When a 2D sheet of monoclinic TiSn2S2Se4 (space group C2/m, monoclinic) (1-layer) is calculated with rVV10, the formation energy per atom is -0.48 eV/atom. We ran PET-OMat-S (machine-learned potential) on rhombohedral KRb3CdP2 (space group R3m, rhombohedral) and found that its formation energy per atom is -0.33 eV/atom. We ran PET-OMat-S (machine-learned potential) on orthorhombic Sr4Ag2Cu2Bi3As (space group Imm2, orthorhombic) and found that its formation energy per atom is -0.56 eV/atom. We ran AM05 on monoclinic Sn2Ge6Se3Te5 (space group Pm, monoclinic) and found that its formation energy per atom is -0.20 eV/atom. When orthorhombic Ta3TiRu2Rh2Co4Al4 (space group Fmm2, orthorhombic) is calculated with r2SCAN (remark: doubtful: it includes the strain energy of another functional's geometry), the formation energy per atom is -0.67 eV/atom. We ran PET-OMAD-S (machine-learned potential) on hexagonal YPd2Si (space group P63/mmc, hexagonal) and found that its formation energy per atom is -0.94 eV/atom. We ran PBEsol on tetragonal NiBiO4 (space group I41md, tetragonal) and found that its formation energy per atom is -0.78 eV/atom. We ran LDA on tetragonal MoSiC2 (space group P-4m2, tetragonal) (remark: doubtful: it includes the strain energy of another functional's geometry) and found that its formation energy per atom is 0.43 eV/atom. We ran r2SCAN on tetragonal Ag2HgGeTe4 (space group I-4, tetragonal) and found that its formation energy per atom is -0.13 eV/atom. When monoclinic Au5Ag2 (space group C2/c, monoclinic) is calculated with MACE-MPA-0 (machine-learned potential), the formation energy per atom is -0.03 eV/atom. We ran MACE-MPA-0 (machine-learned potential) on rhombohedral Ti2PdN (space group R-3m, rhombohedral) and found that its formation energy per atom is -1.18 eV/atom. When monoclinic Y8RuCu2 (space group C2/m, monoclinic) is calculated with MACE-MPA-0 (machine-learned potential), the formation energy per atom is -0.16 eV/atom. When tetragonal CaNiAsN (space group P4/nmm, tetragonal) is calculated with r2SCAN, the formation energy per atom is -0.77 eV/atom. When monoclinic Pt4CuGa (space group C2/m, monoclinic) is calculated with r2SCAN, the formation energy per atom is -0.36 eV/atom. We ran SevenNet-l3i5 (machine-learned potential) on monoclinic NaAgPbSe2 (space group P2/c, monoclinic) and found that its formation energy per atom is -0.54 eV/atom. When tetragonal HfZr2CN2 (space group I4/mmm, tetragonal) is calculated with PET-OMat-S (machine-learned potential), the formation energy per atom is -1.58 eV/atom.